Calculations on the gas-phase ligand exchange Al(CH3CH(CH3)O)(CH3)2 + SiH3N(CH3)2 → Al(N(CH3)2)(CH3)2 + SiH3OCH(CH3)2 with r2SCAN-D4//ωB97X-D3(BJ) (remark: not checked against measurements) yield a reaction enthalpy ΔH_r (298 K) of 4.9 kJ/mol.
With optB88-vdW//PBE0-D3(BJ), we obtain for the gas-phase reaction Ru(C2H5)Cp(CO)2 → Ru(C2H5)(CO)2 + Cp (remark: not checked against measurements) a heat of reaction, ΔH, at 298 K of 367.1 kJ/mol.
With PBE0-D3(BJ), we obtain for the gas-phase reaction SnMe(NMe2)3 → SnHMe(NMe2)2 + MeN=CH2 (remark: not checked against measurements) a ΔrH(298 K) of 107.5 kJ/mol and an entropy of reaction at 298 K and 1 bar of 178 J/(mol K).
With r2SCAN-D4//ωB97X-D3(BJ), we obtain for the gas-phase protolysis SiH3N(CH3)2 + N2H4 → SiH2(N(CH3)2)(NHNH2) + H2 a reaction enthalpy ΔH_r (298 K) of -63.6 kJ/mol.
Calculations on the gas-phase abstraction CuCl + H → Cu + HCl with CCSD(T)//ωB97X-D3(BJ) (remark: the same calculation in ωB97M-V missed its lab check on transition metals' reaction enthalpies) yield a reaction enthalpy ΔH_r (298 K) of -62.8 kJ/mol.
Calculations on the gas-phase reaction Rh(acnac)3 + H2 → RhH(acnac)2 + Hacnac (acnac: 4-methylamino-3-penten-2-onato) with r2SCAN-D4//PBE0-D3(BJ) (remark: not checked against measurements) yield a ΔrH(298 K) of 74.3 kJ/mol.
Calculations on the gas-phase reaction As(NEt2)3 + H2O → As(NEt2)2(OH) + HNEt2 with ωB97M-V//PBE0-D3(BJ) (remark: not checked against measurements) yield a ΔrH(298 K) of -24.1 kJ/mol, a Gibbs free energy of reaction at 298 K and 1 bar of -37 kJ/mol, a Gibbs free energy of reaction at 500 K and 1 bar of -47 kJ/mol and a Gibbs free energy of reaction at 700 K and 1 bar of -56 kJ/mol.
Calculations on the gas-phase reaction Ir(acac)(cod) → Ir(cyclo[CH2CH2CHCHCH2CHCHCH])(acac) + H (acac: acetylacetonate, cod: 1,5-cyclooctadiene) with optB88-vdW//PBE0-D3(BJ) (remark: not checked against measurements) yield a heat of reaction, ΔH, at 298 K of 365.4 kJ/mol.
With ωB97M-V//ωB97X-D3(BJ), we obtain for the gas-phase protolysis Ir(acac)(CO)2 + HCOOH → Ir(HCOO)(CO)2 + Hacac (Hacac: acetylacetone (enol), acac: acetylacetonate) (remark: this method missed its lab check on transition metals' reaction enthalpies) a reaction enthalpy ΔH_r (298 K) of 48.8 kJ/mol, a reaction Gibbs energy Δ_rG at 100 °C and 1 bar of 43.1 kJ/mol, a reaction Gibbs energy Δ_rG at 200 °C and 1 bar of 41.1 kJ/mol, a reaction Gibbs energy Δ_rG at 300 °C and 1 bar of 39.1 kJ/mol and a reaction Gibbs energy Δ_rG at 400 °C and 1 bar of 37.0 kJ/mol.
With r2SCAN-D4//ωB97X-D3(BJ), we obtain for the homogeneous gas reaction WOCl4 + NH3 → W(NH2)(OH)Cl4 (addition route) (remark: not checked against measurements) a reaction enthalpy ΔH_r (298 K) of 24.7 kJ/mol.
Calculations on the gas-phase reaction AlCl2(OiPr) → AlCl2(OH) + propene with ωB97M-V//PBE0-D3(BJ) (remark: not checked against measurements) yield a ΔrH(298 K) of 59.1 kJ/mol, a Gibbs free energy of reaction at 298 K and 1 bar of 5 kJ/mol, a Gibbs free energy of reaction at 500 K and 1 bar of -34 kJ/mol and a Gibbs free energy of reaction at 700 K and 1 bar of -74 kJ/mol.
With CCSD(T)//PBE0-D3(BJ), we obtain for the gas-phase reaction TaO(NMe2)3 → Ta(O)H(NMe2)2 + MeN=CH2 (remark: not checked against measurements) a ΔrH(298 K) of 184.1 kJ/mol.
Calculations on the ligand redistribution NbBr5(g) + AlH(CH3)2(g) → NbHBr4(g) + Al(CH3)2Br(g) with CCSD(T)//ωB97X-D3(BJ) (remark: not checked against measurements) yield a reaction enthalpy ΔH_r (298 K) of -75.3 kJ/mol.
With r2SCAN-D4//PBE0-D3(BJ), we obtain for the gas-phase reaction (CH3)3CNH2 → CH3C(CH3)CH3 + NH2 (remark: not checked against measurements) a heat of reaction, ΔH, at 298 K of 316.9 kJ/mol.
Calculations on the gas-phase reaction AlH2Cl → AlHCl + H with ωB97M-V//PBE0-D3(BJ) (remark: not checked against measurements) yield a heat of reaction, ΔH, at 298 K of 356.1 kJ/mol.
Calculations on the gas-phase reaction Al(CH3)3 + SiH(NH2)3 → AlH(CH3)2 + Si(CH3)(NH2)3 (second reactant: a molecular model of a hydride on nitride; surface modeled: silicon nitride) with r2SCAN-D4//ωB97X-D3(BJ) (remark: not checked against measurements; the pair has a much lower bound form, so the molecule may stay on the site instead) yield a reaction enthalpy ΔH_r (298 K) of -3.6 kJ/mol.
Calculations on the gas-phase reaction Al(OiPr)3 + HF → AlF(OiPr)2 + iPrOH with CCSD(T)//PBE0-D3(BJ) (remark: not checked against measurements) yield a ΔrH(298 K) of -42.7 kJ/mol.
Calculations on the gas-phase reaction SnCl3(OtBu) → SnCl3(OH) + Me2C=CH2 with ωB97M-V//PBE0-D3(BJ) (remark: not checked against measurements) yield a ΔrH(298 K) of 68.2 kJ/mol, a Gibbs free energy of reaction at 298 K and 1 bar of 9 kJ/mol, a Gibbs free energy of reaction at 500 K and 1 bar of -32 kJ/mol and a Gibbs free energy of reaction at 700 K and 1 bar of -73 kJ/mol.
With r2SCAN-D4//PBE0-D3(BJ), we obtain for the gas-phase reaction AsH2(iPr) → AsH3 + propene (remark: not checked against measurements) a ΔrH(298 K) of 89.7 kJ/mol.
With PBE0-D3(BJ), we obtain for the gas-phase reaction BMe2(NHMe) → BHMe2 + HN=CH2 (remark: not checked against measurements) a ΔrH(298 K) of 258.7 kJ/mol and an entropy of reaction at 298 K and 1 bar of 169 J/(mol K).
With CCSD(T)//PBE0-D3(BJ), we obtain for the gas-phase reaction TaEt5 → TaHEt4 + C2H4 (remark: not checked against measurements) a ΔrH(298 K) of 103.5 kJ/mol.
Calculations on the gas-phase reaction Zn(C2H5)Br → ZnHBr + C2H4 with r2SCAN-D4//PBE0-D3(BJ) (remark: not checked against measurements) yield a heat of reaction, ΔH, at 298 K of 113.0 kJ/mol.
Calculations on the gas-phase reaction CH3NCHC(CH2)OH → CH2NCHC(CH2)OH + H with ωB97M-V//PBE0-D3(BJ) (remark: not checked against measurements) yield a heat of reaction, ΔH, at 298 K of 351.5 kJ/mol.
Calculations on the gas-phase reaction Al(C2H5)2Cl → Al(C2H5)Cl + C2H5 with r2SCAN-D4//PBE0-D3(BJ) (remark: not checked against measurements) yield a heat of reaction, ΔH, at 298 K of 290.4 kJ/mol.
With ωB97M-V//ωB97X-D3(BJ), we obtain for the gas-phase reaction HN(CH3)2 + Si(NH2)(OSiH3)3 → NH3 + Si(OSiH3)3(N(CH3)2) (second reactant: a molecular model of an amino group on oxide; surface modeled: silicon oxynitride) (remark: not checked against measurements) a reaction enthalpy ΔH_r (298 K) of -4.2 kJ/mol, a reaction Gibbs energy Δ_rG at 100 °C and 1 bar of 5.7 kJ/mol, a reaction Gibbs energy Δ_rG at 200 °C and 1 bar of 8.9 kJ/mol, a reaction Gibbs energy Δ_rG at 300 °C and 1 bar of 12.2 kJ/mol and a reaction Gibbs energy Δ_rG at 400 °C and 1 bar of 15.5 kJ/mol.
With ωB97M(2)//PBE0-D3(BJ), we obtain for the gas-phase reaction AsH2(NHtBu) → AsH + tBuNH2 (remark: not checked against measurements) a ΔrH(298 K) of 124.4 kJ/mol.
Calculations on the gas-phase reaction Ir(EtCp)(CO)2 → Ir(CO)2 + EtCp with RPBE//PBE0-D3(BJ) (remark: not checked against measurements; spin-orbit coupling is treated only roughly) yield a heat of reaction, ΔH, at 298 K of 313.9 kJ/mol.
With r2SCAN-D4//ωB97X-D3(BJ), we obtain for the gas-phase reaction SiCl3(CH2CH2CH3) + Si(OH)3(Si(OH)3) → Si(OH)3(SiCl2(CH2CH2CH3)) + SiCl(OH)3 (second reactant: a molecular model of an oxygen vacancy, which is an Si-Si bond; surface modeled: silica) (remark: not checked against measurements) a reaction enthalpy ΔH_r (298 K) of -18.1 kJ/mol.
With optB88-vdW//PBE0-D3(BJ), we obtain for the gas-phase reaction Al(CH3)F2 → Al(CH3)F + F (remark: not checked against measurements) a heat of reaction, ΔH, at 298 K of 658.5 kJ/mol.
Calculations on the ligand redistribution TaI5(g) + Al(CH3)3(g) → Ta(CH3)I4(g) + Al(CH3)2I(g) with ωB97M-V//ωB97X-D3(BJ) (remark: not checked against measurements) yield a reaction enthalpy ΔH_r (298 K) of -41.2 kJ/mol, a reaction Gibbs energy Δ_rG at 100 °C and 1 bar of -49.3 kJ/mol, a reaction Gibbs energy Δ_rG at 200 °C and 1 bar of -51.9 kJ/mol, a reaction Gibbs energy Δ_rG at 300 °C and 1 bar of -54.5 kJ/mol and a reaction Gibbs energy Δ_rG at 400 °C and 1 bar of -57.3 kJ/mol.
Calculations on the gas-phase reaction ZnHI → Zn + HI with r2SCAN-D4//PBE0-D3(BJ) (remark: not checked against measurements) yield a ΔrH(298 K) of 149.3 kJ/mol.
Calculations on the gas-phase reaction BH2(OtBu) → BH2(OH) + Me2C=CH2 with CCSD(T)//PBE0-D3(BJ) (remark: not checked against measurements) yield a ΔrH(298 K) of 62.3 kJ/mol.